Calculations on FeCuB2 [Imm2, No. 44] with RPA@r²SCAN (remark: doubtful: it includes the strain energy of another functional's geometry) yield an E_f of 0.31 eV per atom.
With DFT-HSE06, we obtain for TiZrInGa [P4mm] (remark: doubtful: it includes the strain energy of another functional's geometry) an E_f of -0.44 eV per atom.
Calculations on Ca2CdZnSe4 [Amm2, No. 38] with DFT-r2SCAN yield an E_f of -1.35 eV per atom.
With DFT (LDA), we obtain for Sc3Zn2Ge [P-3m1] an E_f of -0.57 eV per atom.